First-principles data

When interstitial Ta in beta-Si3N4 (P63/m) (charge +3, spin 1, about S6 symmetry, nucleus: N with 3 Si at 1.69 to 1.74 Å, 4.47 Å from the atom with the most spin, mean of 6 alike) is calculated with HSE06, the a_iso(¹⁴N) is 0.58 MHz, the nitrogen-14 anisotropic hyperfine parameter (A∥ − a)/2 is 0.15 MHz, the CQ(¹⁴N) is -2.40 MHz, the asymmetry parameter of the electric-field-gradient (EFG) tensor is 0.09, the net spin within the atom's Voronoi cell is 0.003 electrons and the atomic p spin population ρp (PAW sphere) is 0.002 electrons.